Calculated properties

Crystal; Symmetry; System; Theory; Remark; Result
TaNbMoAl₉; Fmm2; neutral Al vacancy (V_{Al}) (next to 8 Al, 2 Mo and 2 Ta), 36-atom supercell, referenced to the pure elements; r2SCAN+SOC; doubtful: it includes the strain energy of another functional's geometry; formation energy 1.3 eV
Ba₂IrPdIn₄; Amm2; -; GGA-PBEsol; -; volume 25 Å³ per atom
GaAl₂P₂Sb; Cm; (010) surface plane, d_slab = 6.0 Å; HSE12s+SOC; -; theoretical band gap 0.9 eV
Nb₅Te₄; I4/m; Nb-site Ga (Ga_{Nb}) (12-fold site), 1 out of 25; vdW-DF2; -; density of states within about 0.4 eV of the Fermi level 0.475 states/eV per atom
Co₃Al₂B₂; Cmmm; -; BEEF-vdW; doubtful: it includes the strain energy of another functional's geometry; formation energy -0.4 eV per atom
GeSi₅; P6̄m2; neutral Si-on-Ge antisite defect (Si_{Ge}), Si-rich environment, 48 atoms per supercell; BLYP; doubtful: it includes the strain energy of another functional's geometry; formation energy 0.2 eV
Ir₂MnTe₆; -; (010) surface slab, approximately 8 Å thick, indexed in the ordered unit cell, with Rh on the outermost Ir sites; LDA; -; theoretical band gap 0.0 eV
lithium metathioborate (LiBS₂); I4̄2d; -; HSE06+BSE; -; refractive index at 589 nm with excitons 2.477
Cs2NaFeCl6 double perovskite; Fm-3m; (110) surface, 14.5 Å film; GGA-PBEsol; -; largest spin moment on one atom 3.889 μB
RbLiSnF₆; P312; -; r2SCAN+SOC; doubtful: it includes the strain energy of another functional's geometry; formation energy -3.0 eV per atom
ordered InP₀.₄As₀.₆; C2; (100) surface plane, d_slab = 4.7 Å; HSE; -; electron affinity 4.1 eV
BeCdSSe; P3m1; -; LDA; doubtful: it includes the strain energy of another functional's geometry; formation energy -0.6 eV per atom